Calculated properties

Q: What does DFT (PBEsol) give for Ga<sub>3</sub>Ir<sub>3</sub>Ti<sub>2</sub>HfCa<sub>3</sub> (Imm2) (remark: doubtful)?
A: The hole eff. mass (directional harmonic avg.) is 0.873 m_0.

Q: What does DFT (PBEsol) give for Pt<sub>2</sub>RbSe<sub>3</sub> (R-3m)?
A: The hole eff. mass (directional harmonic avg.) is 0.983 m_0.